First-principles data

crystal  system  method  remark  stable charge state (E_F at VBM of monoclinic ZrO2) [e]  equilibrium charge state q for E_F at the monoclinic ZrO2 CBM [e]
O vacancy near the interface of monoclinic ZrO2(001) on amorphous SiO2  d = 0.6 Å from interface 1 into a-SiO2, first shell 1 Si / 1 Zr  HISS  one site in one model; shallow levels aren't counted  2  -1